First-principles data

Task: estimate the GGA-PBEsol result for BiAc2Li4Rb2Sb3 (space group Cm, No. 8).
Answer: E_form -0.77 eV per atom

Task: estimate the GGA-PBEsol result for SnGe2N4 (space group Fd-3m).
Answer: K0 210 GPa

Task: estimate the r2SCAN+rVV10 result for a (110)-oriented surface of SnFeMnTa (space group F-43m, No. 216) (d_slab = 10.7 Å).
Answer: WF 4.65 eV

Q: What does r2SCAN+rVV10 give for V_O (q = 0) in MoFr2OCl5 (space group I4mm, No. 107) (36 atoms/cell)?
A: The total spin moment per cell is 6 μB and the highest spin magnetic moment among all atomic sites is 2.126 μB.